Calculated properties

Calculations on a surface Al atom (bonded to 5 O, and to F of the adsorbate; 2.0 Å below the adsorbate-free surface's top heavy atom) beside intact adsorbed CH3F on amorphous Al2O3 with 7.2 OH per nm² (coverage 0.90 per nm²) with PBEsol ΔSCF on r2SCAN+rVV10 geometries (remark: its lab check passed, but had no case like this; one small patch, and a learned potential made the glass; the surface is metastable, as it has a lower form) yield an Al 2p3/2 CLS relative to the substrate component of 0.87 eV.
With r2SCAN ΔSCF on r2SCAN+rVV10 geometries, we obtain for a surface Al atom (bonded to 6 Ru and 2 Al, and to F of the adsorbate; level with the adsorbate-free surface's top heavy atom; one of 2 alike) beside reacted CF3 (split into CF (on Ru) and 2 × F (on Al and Ru)) on bare RuAl(110) (coverage 1.00 per nm²) (remark: its lab check passed, but had no case like this; other products may be lower) an Al 2p3/2 CLS relative to the substrate component of 0.86 eV, an initial-state contribution to the Al 2p3/2 core-level shift relative to the substrate peak of 0.78 eV and a relaxation contribution to the Al 2p3/2 chemical shift with respect to the substrate peak of 0.08 eV.